DFT results

[r2SCAN, without spin-orbit coupling, averaged at 300 K, over all directions] aluminum orthoarsenate (I-4): ⟨mh*⟩ = 15.80 m0
[G0W0 with the Bethe-Salpeter equation (from r2SCAN)] calcium tellurite (P21): calculated optical gap E_opt from G_0W_0 plus the Bethe-Salpeter equation = 4.53 eV, lowest zero-momentum exciton energy EX (G0W0/BSE) = 4.53 eV, calculated exciton binding energy included in the optical gap = 0.68 eV
[r2SCANh] RaSr3Ti4O12 (I4mm): volume per atom = 12 Å^3/atom
[r2SCAN+rVV10] CoTa8 (I4/mmm): calculated density = 16.26 g/cc, decomposition energy (negative if stable) = 52 meV per atom, cohesive energy = 7.90 eV per atom, density of states at the Fermi level = 0.86 per eV per atom
[DFT-r2SCAN] CoFe2B2 (Cmmm): incompressibility = 202 GPa
[r2SCAN+rVV10] Pd2Mg5Ba (Immm): volume per atom = 24 Å^3/atom
[phonons at Γ and the response to a field (r2SCAN)] MgCu2SiSe4 (I-42m): low-frequency dielectric constant used as input to AMSET = 9.3, effective energy of the polar optical phonons = 36 meV
[DFT-HSE06] GaCuSeS (I212121): lattice thermal conductivity along the most conductive direction at 300 K from the Boltzmann transport equation with HSE06 = 6.71 W/m-K
[r2SCAN+rVV10] KTa2Te4 (Pmm2): maximum local moment m_max = 0.33 Bohr magnetons, Js = 0.00 T, energy change from FM to the most stable non-FM ordering = -21 meV per magnetic atom
[Boltzmann equation in r2SCAN] Al2GeTe (I-42d): relative coherence contribution to the lattice thermal conductivity at 300 K (BTE, r2SCAN) = 1.00 %, anisotropy factor κ_lat(max)/κ_lat(min) at T = 300 K from the BTE with the r2SCAN meta-GGA = 1.07, lattice thermal conductivity along the least conductive direction at 300 K (BTE, r2SCAN) = 21.44 W/m-K, mode-averaged phonon linewidth normalized by frequency at 300 K with the r2SCAN meta-GGA = 0.7 %, lattice thermal conductivity (κxx + κyy + κzz)/3 at 300 K in r2SCAN = 22.42 W/m-K
[Boltzmann equation in r2SCAN+rVV10, with Mg's mass set to 112.4] Cd3Mg2Se5 (Cmc21), temperature: 300, mass of: Mg, mass: 112.4: share of κ_lat due to interband phonon tunnelling at 300 K (r2SCAN, Boltzmann equation, mass substitution on one element) = 4.41 %, four-phonon scattering fraction for heat-carrying modes at 300 K from the Boltzmann transport equation with r2SCAN and an altered atomic mass for one element = 28.0 %, phonon mean free path at 50% cumulative lattice thermal conductivity at 300 K (BTE, r2SCAN, one element's mass changed) = 140.6 nm, r2SCAN phonon thermal conductivity in the a direction at 300 K from Boltzmann transport theory with one element's mass artificially altered = 4.66 W/m-K, phonon thermal conductivity along the b axis at T = 300 K from r²SCAN Boltzmann transport calculations with the mass of one atomic species modified = 4.87 W/m-K, c-axis lattice thermal conductivity at 300 K from the Boltzmann transport equation in r2SCAN with the atomic mass of one element altered = 5.67 W/m-K
[DFT-r2SCAN] Zr2Hg (I4/mmm): calculated density = 9.46 g/cc, decomposition energy (negative if stable) = 32 meV per atom, cohesive energy = 4.14 eV per atom, density of states at the Fermi level = 0.97 per eV per atom